First-principles data

At the RPBE level, the (111̄) Lu₂Ru₂Sn surface in C2/c shows an adsorption energy of N by RPBE of -0.93 eV.

According to HSE06, α-Fe₂O₃ in R3̄c has a net moment of 0.00 μB per atom. In the lab, it shows a saturation moment per atom of 0.002 μB (α (hematite), in a saturating field, along perpendicular to [111], weak ferromagnetic moment of canted antiferromagnet).